Computed values

AlGaO3 (space group R3c), +1% uniaxial strain along [0001], other dimensions held / DFT-PBEsol / directional harmonic mean hole mass ⟨1/m_h*⟩⁻¹: 1.454 m₀ / total energy per atom referenced to zero strain: 0.962 meV/atom
ordered Ge₁.₅Si₁.₅N₄ (space group Pm, No. 6), +0.5% [001] uniaxial strain / DFT-PBEsol / directional harmonic mean hole mass ⟨1/m_h*⟩⁻¹: 1.209 m₀ / total energy per atom referenced to zero strain: 0.161 meV/atom / uniaxial normal stress (compression negative): 1.208 GPa